Crystal, Space group, Method, Result
Y₃Pd₂Al₉ intermetallic, Immm, r²SCAN, elastic stiffness C44 75.1 GPa; elastic stiffness C55 79.8 GPa; elastic stiffness C66 59.8 GPa
La₂Ni₄Si₃P, P4mm, r²SCAN, imaginary part of the dielectric constant due to interband transitions at 3 eV 11; imaginary part of the dielectric constant due to interband transitions at 5 eV 10